formula; system; method; remark; harmonic wavenumber (intensity-weighted mean) [cm-1]
amorphous SiO2 surface model (OH coverage = 4.1 nm⁻²); "band of the bend of OH bonded to Si (the lower in wavenumber of 2 such; 2 modes per cell) at the reacting site after the step O-H* + SiMe3(NEt2) → O-SiMe2(NEt2)* + CH4, 1.5 nm² cell"; PBEsol; "such values missed their lab check in r2SCAN+rVV10; one small patch, and a learned potential made the glass; the product may have lower forms"; 1113